Calculated properties

According to r2SCAN, Ba2Zn2Sb2O (space group P6_3/mmc) has a density of 5.950 g/cm³, a mean distance to the nearest neighbour of 2.538 Å, a lattice constant a of 4.600 Å, a lattice constant c of 20.25 Å and a mean distance from the Ba site to its first shell of neighbours of 3.227 Å. According to r2SCAN, SnGeTe2 (space group P4/mmm) has a density of 6.291 g/cm³, a mean distance to the nearest neighbour of 3.086 Å, a mean distance from Sn to its 6 nearest neighbours of 3.089 Å and a mean distance from Ge to its 6 nearest neighbours of 3.089 Å.